DFT results

Crystal; Space group; Case; experimental value; Method; Result
VW₅Sn₂; P-4m2, #115; -; -; MACE-MPA-0 (machine-learned potential); wavenumber of the lowest-lying optical phonon at the Brillouin zone centre (negative if imaginary) 70.27 cm⁻¹
B-Ta2O5; C2/c; +0.5% biaxial strain in the (001) plane; unstrained Ta2O5 (phase not stated): band gap = 3.9 eV; GW (G0W0@r2SCAN); calculated bandgap 4.66 eV